formula & symmetry & functional & result \\
\hline
Br6 Cs1 Hg1 Ru1 & C2 & r²SCAN+rVV10 shifted to the HSE06 gap & refractive index along the b axis at 589 nm 2.32; principal refractive index at 589 nm (7° from a) 1.76; n (λ = 589 nm, E nearly ⊥ ab) 1.96 \\
Fe1 O4 Si1 Zn1 & Cmcm & r²SCAN+U shifted to the HSE06 gap & refractive index for 589 nm light polarised parallel to the a-axis 1.83; refractive index along the b axis at 589 nm 1.89; n$_{c}$(589 nm) 1.87 \\
O3 Pt1 Se1 & P2$_{1}$/m & r²SCAN+rVV10 shifted to the HSE06 gap & n (λ = 589 nm, E nearly ⊥ ab) 2.15; principal refractive index at 589 nm (5° from a) 2.28; refractive index along the b axis at 589 nm 2.43 \\
NiInF6 & P-1 & r²SCAN+U shifted to the HSE06 gap & principal refractive index at 589 nm (62° from a) 1.57; principal refractive index at 589 nm (36° from a) 1.73; 589 nm refractive index for polarization 25° off the c-axis 1.76 \\